DFT results

* BPSG oxide with atomic ratios B/Si = 3/14 and P/Si = 2/14 (simulation cell Si28B6P4O75), reaction P-O + H2O → P-OH + H-O of one molecule with one P-O bond, at one 1.56 Å bond picked as typical, with the attacked P bonded to 4 O, and the leaving O to 1 P and 1 Si at an angle of 147° to the bond: r²SCAN+rVV10 (remark: not checked against measurements; the glass is a bond-switching model; other bonds change too) energy of the molecule beside the bond before it reacts (relative to the free gas and the empty glass) -0.71 eV
* a-SiO2, reaction Si-O + HCl → Si-Cl + H-O of one molecule with one Si-O bond, at one 1.62 Å bond picked for a low transition state, with the attacked Si bonded to 4 O, and the leaving O to 2 Si at an angle of 128° to the bond: r²SCAN on r²SCAN+rVV10 geometries (remark: not checked against measurements; a learned potential made the glass) energy of the molecule beside the bond before it reacts (relative to the free gas and the empty glass) -0.08 eV
* phosphosilicate glass with one P to eight Si (modelled as Si32P4O74), reaction Si-O + H2O → Si-OH + H-O of one molecule with one Si-O bond, at one 1.65 Å bond picked for a low product, with the attacked Si bonded to 4 O, and the leaving O to 1 P and 1 Si at an angle of 130° to the bond: r²SCAN+rVV10 (remark: not checked against measurements; the glass is a bond-switching model) energy of the molecule beside the bond before it reacts (relative to the free gas and the empty glass) -0.45 eV
* hydrogenated amorphous silicon carbonitride (SiCN:H) with 39% H (modelled as Si36N22C28H54), reaction Si-C + HF → Si-F + H-C of one molecule with one Si-C bond, at one 1.91 Å bond picked as typical, with the attacked Si bonded to 1 N and 3 C, and the leaving C to 4 Si at angles of 99°, 102° and 108° to the bond: r²SCAN on r²SCAN+rVV10 geometries (remark: not checked against measurements; the glass is a bond-switching model) energy of the molecule beside the bond before it reacts (relative to the free gas and the empty glass) -0.26 eV
* hydrogenated a-SiC containing 42 atom % H (Si40C44H60 supercell), reaction Si-Si + HF → Si-F + H-Si of one molecule with one Si-Si bond, at one 2.47 Å bond picked for a low transition state, with the attacked Si bonded to 3 C and 1 Si, and the leaving Si to 3 C and 1 Si at angles of 101°, 110° and 119° to the bond: rev-vdW-DF2 on r²SCAN+rVV10 geometries (remark: not checked against measurements; the glass is a bond-switching model) energy of the molecule beside the bond before it reacts (relative to the free gas and the empty glass) 0.32 eV
* organosilicate glass (SiCOH) with CH3/Si = 2/3 (Si27C18O45H54 model), reaction Si-CH3 + H2S → Si-SH + CH4 of one molecule with one Si-CH3 bond, at one 1.83 Å bond picked as typical, with the attacked Si bonded to 3 O and 1 C, and the leaving C to 3 H and 1 Si at angles of 109°, 110° and 113° to the bond: rev-vdW-DF2 on r²SCAN+rVV10 geometries (remark: not checked against measurements; the glass is a bond-switching model) energy of the molecule beside the bond before it reacts (relative to the free gas and the empty glass) -0.35 eV